Formula, Space group, Case, Functional, Remark, Result, measured
diiron silicide, P-3m1, "ruthenium replacing iron (next to 8 Fe), 1 in 24", DFT-HSE06, -, "near-Fermi-level density of states (DOS, window half-width ≈ 0.4 eV) 0.393 states/eV per atom; spin polarisation of the electronic states near the Fermi level -27.84 %; net spin magnetic moment per cell 53.77 μ_B; highest spin magnetic moment among all atomic sites 3.020 μ_B", -
Ti4Ru, R-3m, "(11-20) surface, 4.4 Å film", vdW-DF, doubtful: it includes the strain energy of another functional's geometry, surface energy σ 1.99 J/m2, -
Ba3In2Ge4, C2/m, "gallium replacing germanium (next to 3 In), 1 in 12", DFT-HSE06, -, energy of substitution 0.41 eV, -
gallium(III) arsenide, P4_2/mnm, "(100) face, 17.3 Å film", SCAN+rVV10, doubtful: it includes the strain energy of another functional's geometry, surface energy σ 0.54 J/m2, "GaAs (zinc-blende, F-43m): surface energy = 0.86 J/m² ((110) face)"
MgCoCuO3, Pmn2_1, -, DFT-r2SCAN, -, "near-Fermi-level density of states (DOS, window half-width ≈ 0.4 eV) 0.370 states/eV per atom; highest spin magnetic moment among all atomic sites 2.643 μ_B", -
cadmium(II) oxide, Fm-3m, -, DFT-PBEsol, -, power reflection coefficient at 589 nm 22.91 %; refractive index at a wavelength of 589 nm 2.702; Im(ñ) at 589 nm 0.561; Im(ñ) at 193 nm 1.566, refractive index = 2.55 (at 589 nm)
Zr2Ti3Ir, R-3m, -, DFT-PBEsol, -, "near-Fermi-level density of states (DOS, window half-width ≈ 0.4 eV) 1.123 states/eV per atom", -
V4CrMn3, P4/mmm, "(110) face, 8.0 Å film", DFT-r2SCAN, -, surface energy σ 3.43 J/m2, -
Ba2AgPd3Zn4, C222, -, DFT-PBEsol, -, "near-Fermi-level density of states (DOS, window half-width ≈ 0.4 eV) 0.444 states/eV per atom; Hill-averaged shear modulus G_H 12.53 GPa; Hill-averaged Young's modulus 35.26 GPa; maximum zone-centre phonon frequency ω_max of the modelled cell 193.1 1/cm; ν_VRH 0.407; isotropic aggregate V_P 3.216 km/s", -
FrMnSb, P4/nmm, "phosphorus replacing antimony, 1 in 8", GAM, -, calculated largest gap near E_F 0.529 eV; calculated energy gap between occupied and unoccupied states 0.529 eV, -
Sr2Ir3AgGa4, C222, "mercury replacing gallium (site 3 of 3), 1 in 12", DFT-r2SCAN, -, "near-Fermi-level density of states (DOS, window half-width ≈ 0.4 eV) 0.433 states/eV per atom", -
hexagonal gadolinium indate, -, "hafnium replacing gadolinium (site 2 of 2), 1 in 6", DFT-HSE06, -, calculated largest gap near E_F 2.991 eV; calculated energy gap between occupied and unoccupied states 0.000 eV, -
Y4InGa3Al8, I4/mmm, -, DFT (LDA), -, calculated bandgap energy 0.00 eV, -
Mg3Si2, -, "(100)-oriented film, about 8 Å thick, with In for the outermost Mg", DFT-HSE06, -, E_vac − E_F 3.85 eV, -
MgMnSn, P4/nmm, "indium replacing tin, 1 in 8", r2SCAN+rVV10, -, "near-Fermi-level density of states (DOS, window half-width ≈ 0.4 eV) 0.440 states/eV per atom; spin polarisation of the electronic states near the Fermi level -27.07 %; net spin magnetic moment per cell 30.78 μ_B; highest spin magnetic moment among all atomic sites 4.051 μ_B", -
Sn5S9Se, P3m1, "indium replacing tin (site 5 of 5), 1 in 15", r2SCAN+D3(BJ), -, energy of substitution 0.76 eV, -
NaCl-type plutonium antimonide, -, "(001) face, 12.3 Å film", BLYP, doubtful: it includes the strain energy of another functional's geometry, surface energy σ 0.37 J/m2, -
Cm3CdO4, R-3m, "neutral cadmium vacancy defect, 32-atom cell", DFT-PBEsol, -, "avg. 1NN radial relaxation around the defect (+ outward, − inward) 0.039 Å; largest atomic shift in the host crystal 0.226 Å", -
AsP3, R3m, "neutral phosphorus vacancy defect (site 3 of 3), 64-atom cell, As-rich", optB88-vdW, doubtful: it includes the strain energy of another functional's geometry, formation energy E_f 1.18 eV, -
Ti4O5, I4/m, "tin replacing titanium, 1 in 16", DFT-PBEsol, -, energy of substitution 6.04 eV, -
W2S3Se, Pc, "atomically thin sheet, 2 layers", r2SCAN+D3(BJ), -, calculated bandgap energy 1.26 eV, -
ZrAuCu4, F-43m, "neutral Au-on-Cu antisite, 24-atom cell", DFT (LDA), -, "near-Fermi-level density of states (DOS, window half-width ≈ 0.4 eV) 0.442 states/eV per atom", -
CuAgZnBr4, P222, -, DFT-PBEsol, -, bulk modulus B_0 22 GPa, -
P-Ti3AlC, -, "bismuth replacing aluminum, 1 in 8", DFT-HSE06, doubtful: it includes the strain energy of another functional's geometry, energy of substitution 1.28 eV, -